Simulation summary

Measurements on unstrained SiO2 (phase not stated) find a band gap of 9.0 eV (indirect). SiO2 (Cc) (+3.6% shear strain between [100] and [010]) was studied in DFT-LDA, where its calculated band gap Eg equals 5.43 eV.

Within DFT (PBE), the cadmium aluminum niobium sulfide Cd2AlNbS6 (R3) is found to have an electron effective mass m* of 0.33 m0.

Within HSE06@PBE, the tungsten oxide WO2 (P6_3/mmc) is found to have a calculated minimum vertical band gap of 2.194 eV.

Within LAK, Ca4As2S (P3m1) (remark: doubtful) is found to have an average DOS within approximately ±0.2 eV of the Fermi level of 0.479 states/eV per atom.

Within r2SCAN meta-GGA, V6PtPd (P4/mmm) is found to have an average DOS within approximately ±0.2 eV of the Fermi level of 1.175 states/eV per atom.

the Li-Rh compound LiRh (P-6m2) (-3% biaxial strain in the (0001) plane) was studied in PBE+rVV10L (remark: without LO-TO splitting), where its top zone-centre optical mode equals 442 cm^-1.

A freestanding sheet of MoW2S4Se2 (-1.5% biaxial strain in its plane) was studied in Stillinger-Weber (force field), where its elastic strain energy equals 6.151 meV atom⁻¹ and its average in-plane stress (tensile positive) equals -2.326 N/m.

the hafnium cobalt nickel silicide Hf2CoNi3Si4 (C222) (-1% uniaxial strain along [100]) was studied in DFT (PBEsol), where its longest Co–neighbour distance in the first coordination sphere equals 2.230 angstrom and its ⟨ε⊥⟩ equals 0.280 %.